| compound | symmetry | system | measured | method | remark | theoretical E_gap [eV] |
|---|---|---|---|---|---|---|
| TaSbRh6 | P4/mmm | - | - | optB88-vdW | - | 0.00 |
| GeSb6S10 | R-3m, rhombohedral | +3% biaxial strain in the (0001) plane | - | HSE06 | - | 0.61 |
| Ni3GeTe2 | P63/mmc | - | - | HSE06 | - | 0.00 |
| V3MoC4 | I4/mmm, tetragonal | - | - | HSE06 | - | 0.00 |
| Mg4ZnS5 | R3m, rhombohedral | +1.5% uniaxial strain along [11-20] | - | evGW0@r²SCAN | - | 4.61 |
| CdHg3Zn4S8 | P3m1 | - | - | r²SCANh | - | 1.27 |
| RbBr | R3m | on the lattice of RbCl | unstrained RbBr (rocksalt, Fm-3m): band gap = 7.4 eV | HSE06 | - | 5.58 |
| Cu4Ge2Se3S3 | Pmm2 | Pmm2 order with 56% unlike pairs | - | HSE06 | doubtful | 0.26 |
| Mg3S2Te | P-3m1, trigonal | -3% uniaxial strain along [11-20] | - | HSE06 | - | 0.50 |
| Ti2GeN | P63/mmc, hexagonal | +2.25% shear strain between [0001] and [1-100] | - | OFR2 | - | 0.00 |
| Mg2SnCdS4 | C2/m, monoclinic | on the lattice of Mg2SnCdSe4 | - | HSE06 | - | 1.56 |
| In3Al2BP6 | P3m1, trigonal | at 6 GPa | - | OFR2 | - | 0.00 |